First-principles data

We ran r2SCAN+U on Ac2NiCoO6 [R-3] and found that its E$_{AFM}$ − E$_{FM}$ at the same geometry is 72.8 meV per magnetic atom, its shift in FM stabilisation energy relative to antiparallel order for each 1% of volume expansion is -0.46 meV per magnetic atom, its volume expansion with ferromagnetically aligned spins relative to antiferromagnetically aligned spins is -0.07 % and its ratio of magnetic moment magnitudes, parallel to antiparallel spin order is 1.07.

We ran r²SCAN on RbNaEuNbO5 [P4/nmm] and found that its mean atomic volume is 15.0 Å3/atom.

When PbKIO$_{6}$ [#149] is calculated with HSE06, the calculated band gap is 3.14 eV.

We ran PBE on Pt$_{2}$CsSe$_{3}$ [#166] and found that its ΔE$_{f}$ is -0.68 eV atom⁻¹.

We ran r²SCAN on Y2ThMn4Ge4 [I4/mmm] and found that its magnetic moment per atom is 0.00 μB per atom.

When Os$_{3}$P [#194] is calculated with PBE, the volumetric mass density is 17.87 g/cm3, the decomposition energy (negative if stable) is 763 meV atom⁻¹, the atomisation energy per atom is 6.62 eV atom⁻¹ and the density of states at the Fermi energy is 0.75 per eV per atom.

We ran r²SCAN on Co$_{3}$Sc$_{2}$Si [#194] and found that its volumetric mass density is 5.90 g/cm3, its decomposition energy (negative if stable) is 14 meV atom⁻¹, its atomisation energy per atom is 5.00 eV atom⁻¹ and its density of states at the Fermi energy is 0.68 per eV per atom.

We ran r²SCAN on Ir$_{4}$Mg$_{2}$CaGe$_{2}$ [#139] and found that its ΔE$_{f}$ is -0.53 eV atom⁻¹.